Computed values

Task: estimate the HSE06 with PBEsol spin-orbit and vibrational shifts result for Cu2O doped to 10^18 cm⁻³ with lithium, grown at 1010 °C in 10^−1 bar of hydrogen with the anion chemical potential a fraction 1 of the way from the anion-poor to the anion-rich limit, and subsequently annealed at 400 °C (remark: hydrogen from H2 or its compound with the anion, whichever gives it the lower chemical potential).
Answer: acceptor level EA 0.145 eV